First-principles data

Crystal; Space group; System; Functional; Remark; ω_max(Γ) [cm^-1]
titanium gold carbide (Ti3AuC); #221; fixed Ti3TlC cell; MACE-MPA-0 (machine-learned potential); without LO-TO splitting; 365
Zn4GeSiO8; #82; -; SevenNet-l3i5 (machine-learned potential); without LO-TO splitting; 850
ordered Hf0.5Zr0.5O2; #115; biaxially strained by +3% in the (001) plane; PBEsol; without LO-TO splitting; 634
In4P2AsSb; #160; -; MACE-MPA-0+D3(BJ) (machine-learned potential); without LO-TO splitting; 317